Simulation summary

PBE0-D3(BJ)/SMD//B3LYP-D4 run on aqueous cleavage of the Si-P bond of SiF3-PH2 (a cluster model of phosphorus-doped silicon) by F⁻, 3 further explicit waters, etchant at 1 mol/L, associative path (remark: this method missed its lab check; the change with temperature is unreliable) finished: log10 of the Eyring rate constant per bond (s⁻¹) at 80 °C and 1 M etchant = 4.7
ωB97M-V/SMD//B3LYP-D4 run on the aqueous cleavage of the Ga-As bond of Ga(OH)2(H2O)-AsH2 (a cluster model of GaAs) by OH⁻, no further explicit waters, etchant at 1 mol/L, hydrolysis (remark: this method missed its lab check; the change with temperature is unreliable; the metal has fewer neighbors than in many solids, so may react far more easily than its film; the metal may hold too few waters; with so few waters the barrier may be far off; ωB97M-V's barriers on metals are below measured ones) finished: log10 of the Eyring rate constant per bond (s⁻¹) at 80 °C and 1 M etchant = -1.4